DFT results

crystal  case  theory  remark  result
otherwise clean Si(001)-2×1  reaction Ge2H5* → GeH2* + GeH3* (decomposition of an adsorbed fragment; the group's GeH3 moves to a surface Si atom that is bonded to its site, and its Ge atom bonds to a surface Si atom that is bonded to its site) at neighbouring atoms of two dimers in one row (Si-Ge2H5 and Si-H), 2.36 nm² cell  r2SCAN+rVV10  -  zero-point energy difference between transition state and initial state -0.02 eV
amorphous SiO2 with 4.1 OH per nm²  reaction O-H* + SiH3(NSi2H6) → O-SiH3* + disilazane (first ligand exchange), 1.45 nm² cell  r2SCAN+rVV10  one patch of a glass that a learned potential made  difference in zero-point energy between the transition state and the adsorbed state -0.06 eV; zero-point energy correction to the transition-state energy relative to the separated reactants -0.02 eV; ΔE$_{ZPE}$ of adsorption, prior to reaction 0.04 eV; ZPE(separated products) − ZPE(separated reactants) -0.02 eV